Simulation summary

r2SCAN + spin-orbit coupling run on Pt2VGa (P4/mmm) finished: MCA constant = -2.03 MJ/m³, E_MCA = -0.74 meV per magnetic atom
r2SCAN+U run on FeNbF6 (P-1) finished: one-dimensional r.m.s. amplitude of vibration of iron atoms at 298 K = 0.108 angstrom, one-dimensional r.m.s. amplitude of vibration of niobium atoms at 298 K = 0.099 angstrom, one-dimensional r.m.s. amplitude of vibration of fluorine atoms at 298 K = 0.144 angstrom
r2SCAN run on lanthanum gold oxide La3AuO6 (P2/m), T/K = 300 finished: median vg of heat-carrying phonons along the κ_max direction = 2.0 km/s, median lifetime of heat-carrying phonons along the direction of highest thermal conductivity = 3.1 ps
r2SCAN + spin-orbit coupling run on CrMnGaC (P63mc) finished: orbital magnetic moment of manganese with spins along c = 0.011 μ_B, manganese orbital moment m_orb for S ∥ a = 0.011 μ_B
GW (G0W0@r2SCAN) run on xenotime-type LuAsO4 finished: calculated direct band gap = 7.01 eV, Z_VBM = 0.79, Z(CBM) = 0.84, calculated band gap in the presence of spin-orbit coupling = 7.00 eV, calculated Eg^dir (with SOC) = 7.00 eV
r2SCAN with HSE06 band edges run on TiSi2O6 (C2/c), Nb on the Ti site finished: trap level Et − Ev (+1/0) = 4.39 eV, trap depth Ec − Et (+1/0) = 0.83 eV
r2SCAN + spin-orbit coupling run on intermetallic ScZrFe2 (P4/mmm) finished: MCA constant = 0.14 MJ/m³, E_MCA = 0.031 meV per magnetic atom, μ₀H_K = 0.80 T, hardness parameter κ = 0.95, theoretical maximum energy product = 40 kJ/m³
r2SCAN + spin-orbit coupling run on intermetallic ZrCo6Zn6 (Immm) finished: MCA constant = 0.21 MJ/m³, E_MCA = 0.037 meV per magnetic atom, μ₀H_K = 0.80 T, hardness parameter κ = 0.79, theoretical maximum energy product = 83 kJ/m³
r2SCAN+rVV10 with HSE06 band edges run on Fm-3m K2Te(111)/Fm-3m PbS(100) junction (remark: this method missed its lab check) finished: Ec(K2Te) - Ec(PbS) = 1.67 eV
r2SCAN+rVV10 run on silver zinc gallium telluride AgZnGaTe3 (Cm) finished: one-dimensional r.m.s. amplitude of vibration of silver atoms at 0 K = 0.052 angstrom, one-dimensional r.m.s. amplitude of vibration of zinc atoms at 0 K = 0.051 angstrom, one-dimensional r.m.s. amplitude of vibration of gallium atoms at 0 K = 0.047 angstrom, one-dimensional r.m.s. amplitude of vibration of tellurium atoms at 0 K = 0.041 angstrom
r2SCAN + spin-orbit coupling run on francium manganese chloride Fr2MnCl5 (I4mm) finished: orbital magnetic moment of manganese with spins along c = -0.007 μ_B, manganese orbital moment m_orb for S ∥ a = 0.007 μ_B
r2SCAN run on Sr3PdPt6B2 (R-3m) finished: Vzz(B) = -0.22 ×10²¹ V/m², magnitude of CQ(B) = 0.218 MHz, highest ν_NQR(B) = 0.109 MHz